DFT results

Crystal & Space group & System & Method & a-axis lattice constant [Å] & Lattice constant c [Å] & Density [g/cm³] & ⟨d$_{NN}$⟩ [Å] & Shortest W–neighbor distance in the first coordination shell [Å] & Longest W–X distance (X = first-shell neighbor) [Å] & measured \\
\hline
3R-tungsten disulphide & R3m & +0.5% uniaxial strain parallel to [11$\bar{2}$0] & r²SCAN+D3(BJ) & 3.172 & 18.54 & 7.623 & 2.404 & 2.403 & 2.408 & unstrained WS2 (3R, R3m): a = 3.162, c = 18.35 Å, density = 7.73 g/cm³ \\